Calculated properties

Task: estimate the HISS result for NiRuV (P$\bar{6}$m2) (remark: without LO-TO splitting).
Answer: ω$_{max}$(Γ) 292 1/cm